Calculated properties

1. gaseous [La(nPr)3]2: PBE0-D3(BJ) permanent dipole moment 0.85 D, HOMO energy level -5.15 eV, calculated E_gap (HOMO-LUMO) 4.76 eV, ZPVE 1441.7 kJ/mol, S°(298 K) 868 J/(mol K), strongest infrared absorption peak, harmonic wavenumber 3036 1/cm
2. isolated neutral Ca–Ti atom pair, lowest state found, positive when the dipole vector (− to +) points toward Ti: scalar-relativistic r²SCAN dipole at 0.2 Å internuclear separation -1.34 D, dipole at 0.25 Å internuclear separation -1.64 D, dipole at 0.3 Å internuclear separation -1.82 D, dipole at 0.35 Å internuclear separation -1.26 D, dipole at 0.4 Å internuclear separation 0.37 D, dipole at 0.45 Å internuclear separation 1.07 D
3. gaseous WSCl, name: chlorosulfidotungsten: ωB97M-V without VV10//ωB97X-D3(BJ) permanent dipole moment 1.39 D
4. gaseous InH2(NH2): PBE0-D3(BJ) permanent dipole moment 0.30 D, HOMO energy level -6.99 eV, calculated E_gap (HOMO-LUMO) 5.84 eV, ZPVE 95.4 kJ/mol, S°(298 K) 282 J/(mol K), strongest infrared absorption peak, harmonic wavenumber 1847 1/cm